DFT results

[DFT-HSE06] Sr6TeS4Se [C2/m], at 2 GPa: computed direct band gap = 3.261 eV, direction-averaged hole mass mh (harmonic mean) = 0.496 m_0
[PET-OMat-S (machine-learned potential)] kesterite-type Cu2ZnGeSe4: ΔHf = -0.36 eV/atom